First-principles data

Formula & Space group & Functional & Lowest optical phonon frequency at Γ (imaginary shown as negative) [1/cm] \\
\hline
eta-AuSn4 & Ccce & HSE12s & 32.57 \\